DFT results

Ag16Cu8ReP7Se32 in P1; r2SCAN; largest atomic magnetic moment: 0.93 μ_B; net magnetization: 0.00 T; energy gain of the FM state over the most stable alternative spin configuration: -1 meV per magnetic atom
Sr2LuIrO6 in P21/c; r2SCAN; largest atomic magnetic moment: 0.85 μ_B; net magnetization: 0.17 T; magnitude of the spin polarization at the Fermi level: 100 %; energy gain of the FM state over the most stable alternative spin configuration: 18 meV per magnetic atom
Np3Ni8Zn in R-3m; r2SCAN; largest atomic magnetic moment: 3.38 μ_B; net magnetization: 0.00 T; magnitude of the spin polarization at the Fermi level: 0.00 %; energy gain of the FM state over the most stable alternative spin configuration: -51 meV per magnetic atom
GdB2O4(OH) in P21; r2SCAN; largest atomic magnetic moment: 6.86 μ_B; net magnetization: 0.00 T; energy gain of the FM state over the most stable alternative spin configuration: -1 meV per magnetic atom
USbSe4 in C2/m; r²SCAN+rVV10; largest atomic magnetic moment: 1.38 μ_B; net magnetization: 0.00 T; energy gain of the FM state over the most stable alternative spin configuration: -12 meV per magnetic atom
Ca6BiO8 in Fm-3m; r2SCAN (remark: the magnetic order is undecided); largest atomic magnetic moment: 0.05 μ_B; net magnetization: 0.02 T; magnitude of the spin polarization at the Fermi level: 32 %
MnRh4 in I4/m; r2SCAN; largest atomic magnetic moment: 3.74 μ_B; net magnetization: 0.00 T; magnitude of the spin polarization at the Fermi level: 0.00 %; energy gain of the FM state over the most stable alternative spin configuration: -97 meV per magnetic atom
Fe5In3Ge2 in Cmcm; r2SCAN; largest atomic magnetic moment: 2.65 μ_B; net magnetization: 0.00 T; magnitude of the spin polarization at the Fermi level: 0.00 %; energy gain of the FM state over the most stable alternative spin configuration: -13 meV per magnetic atom
K3Ni2O4 in Cmcm; r²SCAN+U+rVV10 (remark: the magnetic order is undecided); largest atomic magnetic moment: 0.76 μ_B; net magnetization: 0.08 T; energy gain of the FM state over the most stable alternative spin configuration: 0.0 meV per magnetic atom
MgNi7B16O32 in C2; r²SCAN+U; largest atomic magnetic moment: 1.72 μ_B; net magnetization: 0.05 T; energy gain of the FM state over the most stable alternative spin configuration: -6 meV per magnetic atom
Gd6Zn23 in Fm-3m; PBEsol; largest atomic magnetic moment: 7.02 μ_B; net magnetization: 0.00 T; magnitude of the spin polarization at the Fermi level: 0.00 %; energy gain of the FM state over the most stable alternative spin configuration: -13 meV per magnetic atom
YC in C2/m; r2SCAN (remark: the magnetic order is undecided); largest atomic magnetic moment: 0.06 μ_B; net magnetization: 0.06 T; magnitude of the spin polarization at the Fermi level: 2 %
Eu4As2O in I4/mmm; r2SCAN; largest atomic magnetic moment: 6.82 μ_B; net magnetization: 1.82 T; magnitude of the spin polarization at the Fermi level: 99 %; energy gain of the FM state over the most stable alternative spin configuration: 9 meV per magnetic atom
Y3GeO7 in C2221; r2SCAN (remark: the magnetic order is undecided); largest atomic magnetic moment: 0.42 μ_B; net magnetization: 0.08 T; energy gain of the FM state over the most stable alternative spin configuration: 0.0 meV per magnetic atom
ZrMoO4 in I41/amd; HSEsol; largest atomic magnetic moment: 1.24 μ_B; net magnetization: 0.00 T; energy gain of the FM state over the most stable alternative spin configuration: -3 meV per magnetic atom
NiGeO3 in C2/c; r²SCAN+U+rVV10; largest atomic magnetic moment: 1.71 μ_B; net magnetization: 0.00 T; energy gain of the FM state over the most stable alternative spin configuration: -4 meV per magnetic atom